{"formula": "MgO", "sg": "Fm-3m, No. 225", "case": "gadolinium substituting for magnesium", "xc": "r²SCAN", "d_NN(Gd–O) at q = +1 [Å]": 2.22, "displacement of Gd from the lattice site in charge state +1 [Å]": 0.00, "d_NN(Gd–O) at q = 0 [Å]": 2.23, "displacement of Gd from the lattice site in charge state 0 [Å]": 0.01}
{"formula": "beta-Ga2O3", "sg": "C2/m", "case": "Gd on Ga's site, on the 4i site with 6 O neighbours at a mean 2.00 Å", "xc": "r²SCAN", "remark": "this charge state isn't settled", "d_NN(Gd–O) at q = +1 [Å]": 2.16, "displacement of Gd from the lattice site in charge state +1 [Å]": 0.28}
{"formula": "HfO2", "sg": "P42/nmc, No. 137", "case": "gadolinium substituting for hafnium", "xc": "HSE06", "remark": "this charge state isn't settled", "d_NN(Gd–O) at q = +1 [Å]": 2.20, "displacement of Gd from the lattice site in charge state +1 [Å]": 0.05, "d_NN(Gd–O) at q = -1 [Å]": 2.26, "displacement of Gd from the lattice site in charge state -1 [Å]": 0.01}
{"formula": "rutile TiO2", "sg": "P42/mnm", "case": "Gd on Ti's site", "xc": "HSE06", "d_NN(Gd–O) at q = +1 [Å]": 2.15, "displacement of Gd from the lattice site in charge state +1 [Å]": 0.56, "d_NN(Gd–O) at q = -1 [Å]": 2.15, "displacement of Gd from the lattice site in charge state -1 [Å]": 0.28}
{"formula": "alpha-quartz O2Si", "sg": "P3221, No. 154", "case": "gadolinium substituting for silicon", "xc": "r²SCAN", "d_NN(Gd–O) at q = 0 [Å]": 2.06, "displacement of Gd from the lattice site in charge state 0 [Å]": 0.27, "d_NN(Gd–O) at q = -1 [Å]": 2.10, "displacement of Gd from the lattice site in charge state -1 [Å]": 0.27}